Computed values

half-Heusler TiPtGe, -0.75% axial strain in the [110] direction / TASK / hole effective mass (harmonic mean over directions) 0.591 m_0